Simulation summary

| compound | case | theory | remark | result |
|---|---|---|---|---|
| gaseous SiH2(CH3)2 | 10 Pa in a N2 background of 100 Pa | unimolecular rate theory on CCSD(T)//PBE0-D3(BJ) | the same calculation in ωB97M-V missed its lab check on main-group rates; faster routes may be missing | log10(k_tot/s⁻¹) for one-step unimolecular decomposition at 100 °C -25.5; log10(k_tot/s⁻¹) for one-step unimolecular decomposition at 200 °C -17.2; log10(k_tot/s⁻¹) for one-step unimolecular decomposition at 300 °C -11.8; log10(k_tot/s⁻¹) for one-step unimolecular decomposition at 400 °C -8.0; temperature at which the total single-step unimolecular decomposition rate constant reaches 0.01 s⁻¹ 645 °C |
| gas-phase reaction e + Mn(OH)(CO)3 → OH⁺ + Mn(CO)3 + 2e | - | PBE0-D3(BJ)//ωB97X-D3(BJ) | not checked against measurements; the double hybrid and the other functionals disagree | reaction threshold energy from thermochemistry at 0 K 16.85 eV |